Computed values

Within r²SCAN+rVV10, monoclinic HfO2 (P21/c) (epitaxially strained to the (011) plane of the polar phase at -2% biaxial strain, in its own lowest-energy orientation) is found to have an ECN(Hf) of 6.5, an average length of bonds to Hf of 2.127 Å, an ECN(O) of 3.3 and an average length of bonds to O of 2.130 Å.